Formula & Case & Method & Remark & Result \\
\hline
the reaction Ru(CH2CHCH2)2* → Ru(CH2CHCH2)* + CH2CHCH2* on Ru(0001) & - & harmonic transition-state theory on optB88-vdW//rev-vdW-DF2 & the same calculation in rev-vdW-DF2 missed its lab check on barriers; the barrier may be far too high, as the path may not begin at the reactant's lowest pose & log10 of the rate constant of the forward reaction in s⁻¹ at 200 °C 7.3; log10 of the rate constant of the forward reaction in s⁻¹ at 300 °C 8.3; log10 of the rate constant of the forward reaction in s⁻¹ at 400 °C 9.1; base-10 logarithm of the per-site reverse rate constant in s⁻¹ at 300 °C and unit coverages 6.0 \\
H-covered (0001) surface of GaN & neutral Mg atom on Ga's site, 3/4 ML H, 1.05 nm² supercell & r2SCAN+rVV10 & includes a rearrangement of the surface; the polar slab has an unscreened field & Bader charge of the Mg atom (in the top atomic layer (a covered site)) 1.70 e \\